[r2SCAN+U] Sr3Fe2SnO9 (space group P-3m1, trigonal): bare conduction-electron plasma energy Ep = 1.61 eV, minimum principal-axis bare plasma energy ħω_p,min = 1.39 eV, solar absorptivity of the opaque material = 72 %, T_vis of a 10 nm film = 78 %, width of the hyperbolic region = 0.00 eV, average interband ε₂ between 800 and 2500 nm = 8.6
[r2SCAN] LaY3B24 (space group Cmmm, orthorhombic): bare conduction-electron plasma energy Ep = 5.23 eV, minimum principal-axis bare plasma energy ħω_p,min = 4.90 eV, energy of the lowest-lying plasmon = 1.88 eV, energy width of the transparent range above the plasmon = 0.19 eV, solar absorptivity of the opaque material = 44 %, T_vis of a 10 nm film = 78 %
[r2SCAN] TmOsB4 (space group Pbam, orthorhombic): bare conduction-electron plasma energy Ep = 3.00 eV, minimum principal-axis bare plasma energy ħω_p,min = 2.71 eV, energy of the lowest-lying plasmon = 22.11 eV, solar absorptivity of the opaque material = 55 %, T_vis of a 10 nm film = 35 %, width of the hyperbolic region = 0.00 eV
[r2SCAN] Sr2Rh3Ge5 (space group Ibam, orthorhombic): bare conduction-electron plasma energy Ep = 2.57 eV, minimum principal-axis bare plasma energy ħω_p,min = 2.41 eV, energy of the lowest-lying plasmon = 15.61 eV, plasmonic figure of merit −ε′/ε″ at 633 nm = 0.05, solar absorptivity of the opaque material = 45 %, T_vis of a 10 nm film = 31 %